Simulation summary

TbMnSb$_{2}$ [P4/nmm] | hybrid DFT (HSE06) | magnetic moment 1.6 μB per atom